Computed values

At the ωB97X-D3(BJ) level, the reactant complex of the gas-phase abstraction Ru(dmpd)2 + CH3 → Ru(CH3C(CH2)CHC(CH2)CH2)(dmpd) + CH4 (doublet; dmpd: 2,4-dimethylpentadienyl) shows an entropy relative to the separated reactants at 298 K and 1 bar of -87.7 J/(mol K), a sum of Hirshfeld atomic charges Σq over the fragment from reactant 1 of 0.01 e and a net spin population on the first reactant fragment of 0.02.
At the ωB97X-D3(BJ) level, the initial complex of TaBr₅ with Al(C₂H₅)₃ on the gas-phase ligand-exchange pathway to Ta(C₂H₅)Br₄ + Al(C₂H₅)₂Br (multiplicity: singlet) shows an entropy relative to the separated reactants at 298 K and 1 bar of -195.4 J/(mol K), a Ta–H bond length for the shorter additional bond between the two reactants of 2.28 Å, a Mayer BO (Ta-H, shorter additional reactant–reactant bond) of 0.13, a length of the longer additional bond between the reactants (Ta-H) of 2.29 Å, a Ta-H Mayer bond index for the longer of the additional bonds between the reactant fragments of 0.13 and a sum of Hirshfeld atomic charges Σq over the fragment from reactant 1 of 0.12 e.